compound  symmetry  case  functional  remark  result
tetragonal CoIn5Yb  P4/mmm  point defect In_Yb^{×}, 28-atom cell  GGA-PBEsol  doubtful: the average over energy may be far from the value at the Fermi level itself, and can even change the other way  density of electronic states g(E) within roughly 0.4 eV on either side of the Fermi level 1.101 states/eV per atom
orthorhombic Co2Sc5Te  Fmmm  -  vdW-DF3-opt2  -  density of electronic states g(E) within roughly 0.4 eV on either side of the Fermi level 0.979 states/eV per atom
monoclinic GaLa2Ni2  C2/c  (010) surface plane, 5.5 Å film  HSE  -  work function 2.62 eV
rhombohedral Cd6S5Se  R3  point defect V_S^{×} (site 3 of 3), 24-atom cell  HSE  -  calculated max. energy gap near E_F 1.913 eV; calculated HOMO-LUMO energy gap ΔE_HL 1.913 eV
rhombohedral AlIn2N4Sc  R3m  (11-20) surface plane, 4.7 Å film  r²SCAN+D3(BJ)-ATM  -  surface formation energy 2.54 J/m^2
La6CO5  C2/m  neutral O vacancy (site 1 of 3), 36-atom cell  HSE12s  -  density of electronic states g(E) within roughly 0.4 eV on either side of the Fermi level 0.321 states/eV per atom
orthorhombic AgCsNpS3  Cmcm  point defect V_Cs^{×}, 36-atom cell  GGA-PBEsol  -  density of electronic states g(E) within roughly 0.4 eV on either side of the Fermi level 0.992 states/eV per atom; near-E_F spin polarization 99.99 %; total magnetic moment per cell 17 μB; largest single-site spin moment (m_max) 2.885 μB
cubic FeLaO6Sr2  Fm-3m  -  HSE  not the ground state  stiffness matrix element C11 274.4 GPa; stiffness matrix element C12 70.37 GPa; largest single-site spin moment (m_max) 2.890 μB
tetragonal Ru3ScTi2  P4/mmm  -  r²SCAN  -  density of electronic states g(E) within roughly 0.2 eV on either side of the Fermi level 0.338 states/eV per atom
rhombohedral AlAs6In5  R3  point defect V_As^{×} (site 4 of 4), 48-atom cell  HSE  -  calculated max. energy gap near E_F 1.240 eV; calculated HOMO-LUMO energy gap ΔE_HL 0.000 eV
rhombohedral AsIRa2  R-3m  -  PET-MAD-S 1.6 (machine-learned potential)  -  formation enthalpy -1.58 eV per atom
WRh3  P63/mmc  Sn substituting for W, 1 in 6  r²SCAN+SOC  -  density of electronic states g(E) within roughly 0.4 eV on either side of the Fermi level 0.686 states/eV per atom
trigonal Hf2S5SnTe  P3m1  point defect Te_i^{×}, 36-atom cell  rev-vdW-DF2  doubtful  density of electronic states g(E) within roughly 0.4 eV on either side of the Fermi level 0.120 states/eV per atom
orthorhombic As2Ga3Sb  Cmc2_1  -  HISS+SOC  -  calculated minimum direct energy gap 0.941 eV
monoclinic AlB5N6  C2  -  HISS  -  calculated minimum direct energy gap 5.862 eV
monoclinic copper germanium selenide  Cm  -  BLYP  -  density of electronic states g(E) within roughly 0.4 eV on either side of the Fermi level 0.194 states/eV per atom